First-principles data

At the transition-state theory on optB88-vdW//r2SCAN+rVV10 level, the reaction N-H* + HfCl4 → N-HfCl3* + HCl at a full inhibitor layer of 1,2-ethanedithiol (bound by ethanedithiol + NH2* → C2H5S2* + NH3; 3.4 per nm²) on amorphous Si3N4 with 4.3 NH2 and 4.3 NH per 100 Å² of surface (1.16 nm² supercell, gas pressure 10 Pa) (remark: not checked against measurements; from a constrained structure, not a true saddle; its edge-sharing tetrahedra may be unusually reactive; one patch of a glass that a learned potential made; the reference layer relaxed to a lower form; the slab has a lower form; with estimated vibrations) shows a log10 of the rate constant of the reaction from the adsorbed state in s⁻¹ (250 °C) of -6.3.